Compound  System  Functional  Electronic density of states near the Fermi level (within about 0.4 eV) [states/eV per atom]  Spin polarization near E_F [%]  Largest atomic spin magnetic moment [μB]
ZrVTe₄  2D sheet  r2SCAN  0.459  58.86  1.828